{"formula": "cubic diamond (carbon)", "case": "substitutional chromium, charge -1, spin 1/2, about D2d symmetry, nucleus: Cr with 12 C at 1.78 to 2.57 Å, part of the defect and with the most spin", "xc": "hybrid DFT (HSE06)", "remark": "transition-metal guests' couplings missed their lab check; the orbital term is left out, and may be large", "chromium-53 anisotropic hyperfine coupling T (A∥ = a_iso + 2T) [MHz]": -23.7}